{"compound": "K3BiAs6Se12", "space_group": "P-3", "method": "r²SCAN+rVV10", "field gradient Vzz (Bi) [×10²¹ V/m²]": -1.28, "field gradient's asymmetry (Bi)": 0.00, "quadrupole coupling size (Bi) [MHz]": 13.1, "highest NQR line (Bi) [MHz]": 2.18, "field gradient Vzz (As) [×10²¹ V/m²]": -16.2, "field gradient's asymmetry (As)": 0.20}